{"formula": "monoclinic KZn2I5", "sg": "C2, monoclinic", "xc": "DFT-PBEsol", "formation energy per atom [eV per atom]": -1.0}
{"formula": "trigonal BaScIrO6", "sg": "P312, trigonal", "xc": "DFT-PBEsol", "formation energy per atom [eV per atom]": -2.0}
{"formula": "trigonal PbSn2S3", "sg": "P-3m1, trigonal", "xc": "PET-OMat-S (machine-learned potential)", "formation energy per atom [eV per atom]": -0.5}
{"formula": "monoclinic TaTi3Al8", "sg": "Cm, monoclinic", "xc": "DFT (r2SCAN)", "formation energy per atom [eV per atom]": -0.4}
{"formula": "Pd3SeS3Te2", "sg": "P3m1", "xc": "HSE06+D3(BJ)", "remark": "doubtful: it includes the strain energy of another functional's geometry", "formation energy per atom [eV per atom]": -0.3}
{"formula": "tetragonal ordered Ni2Ge0.5Si0.5", "sg": "P4/mmm, tetragonal", "xc": "DFT (LDA)", "remark": "doubtful: it includes the strain energy of another functional's geometry", "formation energy per atom [eV per atom]": -0.3}
{"formula": "rhombohedral Zn4CdS3Se2", "sg": "R3m, rhombohedral", "xc": "PET-MAD-S 1.6 (machine-learned potential)", "formation energy per atom [eV per atom]": -0.6}
{"formula": "tetragonal MgBePb2P4", "sg": "I-4, tetragonal", "xc": "PET-OMat-S (machine-learned potential)", "formation energy per atom [eV per atom]": -0.1}
{"formula": "In2Au4SbBi", "sg": "Cmme", "xc": "DFT-PBEsol", "formation energy per atom [eV per atom]": -0.1}
{"formula": "hexagonal SrHOCl", "sg": "P63mc, hexagonal", "xc": "SevenNet-0 (machine-learned potential)", "formation energy per atom [eV per atom]": -2.2}
{"formula": "monoclinic NaSbTe2", "sg": "C2/c, monoclinic", "xc": "DFT (r2SCAN)", "remark": "doubtful: it includes the strain energy of another functional's geometry", "formation energy per atom [eV per atom]": -0.5}
{"formula": "Ga7As6Sb", "sg": "R3m", "xc": "optB88-vdW", "remark": "doubtful: it includes the strain energy of another functional's geometry", "formation energy per atom [eV per atom]": -0.3}
{"formula": "Sr2AuCuP2", "sg": "P-6m2", "xc": "DFT (r2SCAN)", "formation energy per atom [eV per atom]": -1.0}
{"formula": "cubic SnTe2", "sg": "Fd-3m, cubic", "xc": "DFT (r2SCAN)", "formation energy per atom [eV per atom]": -0.1}
{"formula": "cubic Zn3GeO", "sg": "Pm-3m, cubic", "xc": "MACE-MPA-0 (machine-learned potential)", "formation energy per atom [eV per atom]": -0.2}
{"formula": "trigonal Sr2In6Sn", "sg": "P-3m1, trigonal", "xc": "r2SCAN+SOC", "formation energy per atom [eV per atom]": -0.4}